Calculated properties

PBE0-D3(BJ)/SMD//B3LYP-D4 with 12 explicit outer waters run on proton dissociation step [Cr(C6H5N3)(H2O)5]^3+ <=> [Cr(C6H5N3)(OH)(H2O)4]^2+ + H^+ in water, ligand, in any protonation state: benzotriazole (remark: the same calculation in ωB97M-V/SMD missed its lab check; the method's mean absolute error on like measurements is 2.2 log units) finished: pKa at 25 °C = 2.4
LC-ωPBE-D3(BJ)/SMD//B3LYP-D4 with no outer waters and a literature proton hydration energy run on reaction of [B(OH)3] with H2O in water to give [B(OH)4]⁻ and H⁺ (remark: the same calculation in ωB97M-V/SMD missed its lab check; the method's mean absolute error on like measurements is 4.1 log units) finished: pKa at 25 °C = 14.9
r²SCAN-D4/SMD//B3LYP-D4 with 12 explicit outer waters run on loss of H⁺ from the neutral complex [In(C2H6O7P2)(OH)(H2O)3] to give [In(C2H5O7P2)(OH)(H2O)3]⁻ in water, ligand, in any protonation state: 1-hydroxyethane-1,1-diphosphonate (remark: the same calculation in ωB97M-V/SMD missed its lab check; the method's mean absolute error on like measurements is 2.6 log units) finished: pKa at 25 °C = 1.7
LC-ωPBE-D3(BJ)/SMD//B3LYP-D4 with no outer waters and a literature proton hydration energy run on reaction [Cr(HO2)2(H2O)4]⁺(aq) ⇌ [Cr(HO2)2(OH)(H2O)3](aq) + H⁺(aq), ligand, in any protonation state: peroxide (remark: the same calculation in ωB97M-V/SMD missed its lab check; the method's mean absolute error on like measurements is 4.1 log units) finished: pKa at 25 °C = 6.1
PBE0-D3(BJ)/SMD//B3LYP-D4 with 12 explicit outer waters run on loss of H⁺ from [Al(C2H3O2)(H2O)5]²⁺ to form [Al(C2H3O2)(OH)(H2O)4]⁺ in aqueous solution, ligand, in any protonation state: acetate (remark: the same calculation in ωB97M-V/SMD missed its lab check; the method's mean absolute error on like measurements is 2.2 log units) finished: pKa at 25 °C = 2.4
ωB97M-V/SMD//B3LYP-D4 with no outer waters and a literature proton hydration energy run on loss of H⁺ from the neutral complex [Si(C2O4)2(H2O)2] to give [Si(C2O4)2(OH)(H2O)]⁻ in water, ligand, in any protonation state: oxalate (remark: this method missed its lab check; the method's mean absolute error on like measurements is 4.1 log units) finished: pKa at 25 °C = -10.7, standard Gibbs energy of reaction at 25 °C = -61.1 kJ/mol
PBE0-D3(BJ)/SMD//B3LYP-D4 with no outer waters and a literature proton hydration energy run on the aqueous equilibrium [Ge(C2O4)(OH)3(H2O)]⁻ ⇌ [Ge(C2O4)(OH)4]²⁻ + H⁺, ligand, in any protonation state: oxalate (remark: the same calculation in ωB97M-V/SMD missed its lab check; the method's mean absolute error on like measurements is 4.1 log units) finished: pKa at 25 °C = 8.3
r²SCAN-D4/SMD//B3LYP-D4 with no outer waters and a literature proton hydration energy run on the aqueous equilibrium [Cu(C2H3O2)(H2O)5]⁺ ⇌ [Cu(C2H3O2)(OH)(H2O)3] + H2O + H⁺, ligand, in any protonation state: acetate (remark: the same calculation in ωB97M-V/SMD missed its lab check; the method's mean absolute error on like measurements is 4.0 log units) finished: pKa at 25 °C = 6.4
PBE0-D3(BJ)/SMD//B3LYP-D4 with no outer waters and a literature proton hydration energy run on loss of H⁺ from the neutral complex [Hf(C6H5O7)(OH)(H2O)3] to give [Hf(C6H5O7)(OH)2(H2O)2]⁻ in water, ligand, in any protonation state: citrate (remark: the same calculation in ωB97M-V/SMD missed its lab check; the method's mean absolute error on like measurements is 4.1 log units) finished: pKa at 25 °C = 4.6
PBE0-D3(BJ)/SMD//B3LYP-D4 with 12 explicit outer waters run on loss of H⁺ and H2O from [Ce(C6H5O2)(H2O)7]²⁺ to give [Ce(C6H4O2)(H2O)6]⁺ in aqueous solution, ligand, in any protonation state: catecholate (remark: the same calculation in ωB97M-V/SMD missed its lab check; the method's mean absolute error on like measurements is 2.2 log units) finished: pKa at 25 °C = 3.3
r²SCAN-D4/SMD//B3LYP-D4 with no outer waters and a literature proton hydration energy run on the aqueous equilibrium [WO2F(OH)2(H2O)]⁻ ⇌ [WO3F(OH)]²⁻ + H2O + H⁺ (remark: the same calculation in ωB97M-V/SMD missed its lab check; the method's mean absolute error on like measurements is 4.0 log units) finished: pKa at 25 °C = 10.6
LC-ωPBE-D3(BJ)/SMD//B3LYP-D4 with no outer waters and a literature proton hydration energy run on loss of H⁺ from [Au(OH)(H2O)3]²⁺ to form [Au(OH)2(H2O)2]⁺ in aqueous solution (remark: the same calculation in ωB97M-V/SMD missed its lab check; the method's mean absolute error on like measurements is 4.1 log units) finished: pKa at 25 °C = -9.3
r²SCAN-D4/SMD//B3LYP-D4 with no outer waters and a literature proton hydration energy run on the aqueous equilibrium [In(C2H3N3)(H2O)5]³⁺ ⇌ [In(C2H3N3)(OH)(H2O)4]²⁺ + H⁺, ligand, in any protonation state: 1,2,4-triazole (remark: the same calculation in ωB97M-V/SMD missed its lab check; the method's mean absolute error on like measurements is 4.0 log units) finished: pKa at 25 °C = -0.8
DLPNO-CCSD(T)/CBS//B3LYP-D4 plus ωB97M-V/SMD solvation with no outer waters and a literature proton hydration energy run on the aqueous equilibrium [WO2(H2PO4)(OH)(H2O)2] ⇌ [WO2(HPO4)(OH)(H2O)2]⁻ + H⁺, ligand, in any protonation state: phosphate (remark: the same calculation in ωB97M-V/SMD missed its lab check; the method's mean absolute error on like measurements is 4.4 log units) finished: pKa at 25 °C = 1.3
PBE0-D3(BJ)/SMD//B3LYP-D4 with 12 explicit outer waters run on reaction [Mo(OH)2(H2O)4]⁺(aq) ⇌ [Mo(OH)3(H2O)3](aq) + H⁺(aq) (remark: the same calculation in ωB97M-V/SMD missed its lab check; the method's mean absolute error on like measurements is 2.2 log units) finished: pKa at 25 °C = 8.1
PBE0-D3(BJ)/SMD//B3LYP-D4 with 12 explicit outer waters run on formation of neutral [Cu(C2O4)(H2O)4] plus H2O and H⁺ from the [Cu(C2HO4)(H2O)5]⁺ cation in water, ligand, in any protonation state: oxalate (remark: the same calculation in ωB97M-V/SMD missed its lab check; the method's mean absolute error on like measurements is 2.2 log units) finished: pKa at 25 °C = -5.5
PBE0-D3(BJ)/SMD//B3LYP-D4 with no outer waters and a literature proton hydration energy run on the aqueous equilibrium [Fe(C3H2O4)(H2O)4]⁺ ⇌ [Fe(C3H2O4)(OH)(H2O)3] + H⁺, ligand, in any protonation state: malonate (remark: the same calculation in ωB97M-V/SMD missed its lab check; the method's mean absolute error on like measurements is 4.1 log units) finished: pKa at 25 °C = 2.5
ωB97M-V/C-PCM//B3LYP-D4 with no outer waters and a literature proton hydration energy run on the aqueous equilibrium [Ge(C6H4O2)(OH)2(H2O)] ⇌ [Ge(C6H4O2)(OH)3]⁻ + H⁺, ligand, in any protonation state: catecholate (remark: the same calculation in ωB97M-V/SMD missed its lab check) finished: pKa at 25 °C = -0.5
LC-ωPBE-D3(BJ)/SMD//B3LYP-D4 with no outer waters and a literature proton hydration energy run on loss of H⁺ from the neutral complex [Si(H3SiO4)2(OH)2] to give [Si(H2SiO4)(H3SiO4)(OH)2]⁻ in water, ligand, in any protonation state: silicate (remark: the same calculation in ωB97M-V/SMD missed its lab check; the method's mean absolute error on like measurements is 4.1 log units) finished: pKa at 25 °C = 8.8
r²SCAN-D4/SMD//B3LYP-D4 with 12 explicit outer waters run on dissociation of protonated C6H5N3 in water (C6H6N3⁺ ⇌ C6H5N3 + H⁺), ligand, in any protonation state: benzotriazole (remark: the method's mean absolute error on like measurements is 2.0 log units) finished: pKa at 25 °C = -0.4
r²SCAN-D4/SMD//B3LYP-D4 with 12 explicit outer waters run on loss of H⁺ from the neutral complex [WO(OH)3(H2O)2] to give [WO(OH)4(H2O)]⁻ in water (remark: the same calculation in ωB97M-V/SMD missed its lab check; the method's mean absolute error on like measurements is 2.6 log units) finished: pKa at 25 °C = 4.7
LC-ωPBE-D3(BJ)/SMD//B3LYP-D4 with no outer waters and a literature proton hydration energy run on loss of H⁺ from [VO(OH)(H2O)4]²⁺ to form [VO2(H2O)4]⁺ in aqueous solution (remark: the same calculation in ωB97M-V/SMD missed its lab check; the method's mean absolute error on like measurements is 4.1 log units) finished: pKa at 25 °C = -9.5
LC-ωPBE-D3(BJ)/SMD//B3LYP-D4 with no outer waters and a literature proton hydration energy run on loss of H⁺ from the neutral complex [PO(OH)3] to give [PO2(OH)2]⁻ in water (remark: the same calculation in ωB97M-V/SMD missed its lab check; the method's mean absolute error on like measurements is 4.1 log units) finished: pKa at 25 °C = 1.8
r²SCAN-D4/SMD//B3LYP-D4 with no outer waters and a literature proton hydration energy run on loss of H⁺ and H2O from [Fe(C3H3O4)(H2O)5]²⁺ to give [Fe(C3H2O4)(H2O)4]⁺ in aqueous solution, ligand, in any protonation state: malonate (remark: the same calculation in ωB97M-V/SMD missed its lab check; the method's mean absolute error on like measurements is 4.0 log units) finished: pKa at 25 °C = -5.9